crystal	space group	case	method	energy relative to the unstrained structure [meV per atom]	uniaxial stress (+ tensile, − compressive) [GPa]
stannite Cu2S4SnZn	-	+0.75% axial strain in the [100] direction	DFT (PBEsol)	0.170	0.380
Mg2STe	P3m1	-2% axial strain in the [0001] direction	DFT (PBEsol)	1.538	-0.877